{"compound": "In8AgY2", "space_group": "P4/mmm", "method": "r2SCAN", "DOS at the Fermi level [per eV per atom]": 0.37}
{"compound": "Al2Pt3Sc3", "space_group": "P6_3/mcm", "method": "r2SCAN", "DOS at the Fermi level [per eV per atom]": 0.62}
{"compound": "Ta2C", "space_group": "Pnnm", "method": "r2SCAN", "DOS at the Fermi level [per eV per atom]": 0.23}
{"compound": "CoNi3Se6", "space_group": "R3", "method": "r2SCAN", "DOS at the Fermi level [per eV per atom]": 0.50}
{"compound": "zeta-Mn2N", "space_group": "Pbcn", "method": "r2SCAN", "DOS at the Fermi level [per eV per atom]": 0.35}
{"compound": "Ga3ZnGd2", "space_group": "Cm", "method": "r2SCAN", "DOS at the Fermi level [per eV per atom]": 0.23}
{"compound": "Ga2ZnBaGe", "space_group": "Imm2", "method": "r2SCAN", "DOS at the Fermi level [per eV per atom]": 0.20}
{"compound": "La3IrPd", "space_group": "P-1", "method": "r2SCAN", "DOS at the Fermi level [per eV per atom]": 0.90}
{"compound": "AuSc3C", "space_group": "Pm-3m", "method": "r2SCAN", "DOS at the Fermi level [per eV per atom]": 0.55}
{"compound": "UFr2Te3O12", "space_group": "R-3m", "method": "r2SCAN", "DOS at the Fermi level [per eV per atom]": 0.093}
{"compound": "Mn5As4", "space_group": "Cmc2_1", "method": "r2SCAN", "DOS at the Fermi level [per eV per atom]": 0.35}
{"compound": "Hf2NiAs", "space_group": "P21/m", "method": "r2SCAN", "DOS at the Fermi level [per eV per atom]": 0.54}
{"compound": "ordered RbCd1.5Zn0.5F6", "space_group": "R-3m", "method": "r2SCAN", "DOS at the Fermi level [per eV per atom]": 0.24}
{"compound": "CuRh2Sc3", "space_group": "P4/mmm", "method": "r2SCAN", "DOS at the Fermi level [per eV per atom]": 0.46}
{"compound": "SnCd2Sc", "space_group": "P4/mmm", "method": "r2SCAN", "DOS at the Fermi level [per eV per atom]": 0.31}
{"compound": "NiCuSe2", "space_group": "P-1", "method": "r2SCAN", "DOS at the Fermi level [per eV per atom]": 0.56}
{"compound": "beta-Ta2H", "method": "r2SCAN", "DOS at the Fermi level [per eV per atom]": 0.48}
{"compound": "Pd2PtTe2", "space_group": "Ibam", "method": "r2SCAN", "DOS at the Fermi level [per eV per atom]": 0.66}
{"compound": "SnGa4Zn", "space_group": "P6/mmm", "method": "r2SCAN", "DOS at the Fermi level [per eV per atom]": 0.42}
{"compound": "SnZn2Mg2", "space_group": "Cmmm", "method": "r2SCAN", "DOS at the Fermi level [per eV per atom]": 0.32}
{"compound": "Co2MgLa6", "space_group": "C2/m", "method": "r2SCAN", "DOS at the Fermi level [per eV per atom]": 0.83}
{"compound": "NiEuGe", "space_group": "P2_1/c", "method": "r2SCAN", "DOS at the Fermi level [per eV per atom]": 0.57}
{"compound": "Ga4PdLa", "space_group": "Cmcm", "method": "r2SCAN", "DOS at the Fermi level [per eV per atom]": 0.30}
{"compound": "AlNbZr2", "space_group": "P4/mmm", "method": "r2SCAN", "DOS at the Fermi level [per eV per atom]": 1.07}
{"compound": "Mo3NbB4", "space_group": "Amm2", "method": "r2SCAN", "DOS at the Fermi level [per eV per atom]": 0.38}
{"compound": "Ga2Hf6B", "space_group": "P-62m", "method": "r2SCAN", "DOS at the Fermi level [per eV per atom]": 0.73}
{"compound": "In9Au4Mg11", "space_group": "Cmmm", "method": "r2SCAN", "DOS at the Fermi level [per eV per atom]": 0.35}
{"compound": "Rb(O2)2", "space_group": "Cmce", "method": "r2SCAN", "DOS at the Fermi level [per eV per atom]": 0.39}
{"compound": "Ga2Au4Y3", "space_group": "C2/m", "method": "r2SCAN", "DOS at the Fermi level [per eV per atom]": 0.46}
{"compound": "Ce2Co12P7", "space_group": "P-6", "method": "r2SCAN", "DOS at the Fermi level [per eV per atom]": 0.43}
{"compound": "Pa4H15", "space_group": "I-43d", "method": "r2SCAN", "DOS at the Fermi level [per eV per atom]": 0.27}
{"compound": "GaAuSc", "space_group": "Pnma", "method": "r2SCAN", "DOS at the Fermi level [per eV per atom]": 0.38}